When gaseous Co(O)H⁺ (quartet, rearranged, cation of: hydridooxocobalt) is calculated with ωB97X-D3(BJ), the zero-point energy is 0.325 eV.

We ran ωB97X-D3(BJ) on gaseous Zr(OMe)4(OH2)⁻ (doublet, in loosely held pieces, anion of: aquatetramethoxozirconium) (remark: the ion is at best metastable) and found that its zero-point energy is 5.134 eV.